Simulation summary

cubic diamond (C), nearest-neighbor O_C–O_C pair, charge -1, Cs but nearly C2h symmetry, atom: the defect's O with the longer distance to its nearest C, with 2 C as neighbours | DFT (r2SCAN) | bond angle C-O-C: 127 degrees